Formula	Symmetry	Case	Theory	E_vac − EF [eV]
Y2Ni2Sn	-	(010) thin film, thickness of about 11 Å, with substitution of the outermost Ni by Pt	hybrid DFT (HSE06)	3.92
Ti5NbRu6	Immm, orthorhombic	(001) facet, film thickness 19.5 Å	DFT (r2SCAN)	4.50
IrIn	C2/m, monoclinic	(010) facet, film thickness 4.4 Å	r2SCAN+SOC	4.62
Ta4NbC4	I4/m, tetragonal	(001) facet, film thickness 4.4 Å	DFT-LDA	3.59
Sc2W2C3	C2/m, monoclinic	(001) facet, film thickness 5.2 Å	hybrid DFT (HSE06)	4.77
CaYPt4Sn2	P-6m2	(11-20) surface, 6.8 Å film	HISS	4.04
Ti2Sn	I4/mmm, tetragonal	(001) facet, film thickness 9.0 Å	DFT (PBEsol)	3.62
TaNb2Mo3	Amm2, orthorhombic	(010) facet, film thickness 6.4 Å	DFT (r2SCAN)	3.74
Zr3Pt3ZnAl2	Amm2, orthorhombic	(010) facet, film thickness 12.2 Å	r2SCAN+SOC	3.99
CaPd4Bi2	P42/mnm	(100) surface, 4.0 Å film	DFT (PBEsol)	4.32
Mg2Sc2Zr	-	(001) thin film, around 11 Å in thickness, indices relative to the ordered structure's axes	DFT (r2SCAN)	3.03
TiMnS4	P2/m, monoclinic	isolated sheet, number of layers: 1	DFT-LDA	6.06
V4CrCo	P4/mmm	(110) surface, 4.1 Å film	DFT (PBEsol)	4.58
Ti6RhCu	I4/mmm, tetragonal	(100) facet, film thickness 8.5 Å	hybrid DFT (HSE06)	4.04
Ta11W	Cmmm	(010) surface, 13.9 Å film	HISS	5.01
copper germanium telluride (Cu2GeTe3)	-	(010) thin film, thickness of about 13 Å, with substitution of the outermost Te by S	DFT (PBEsol)	4.82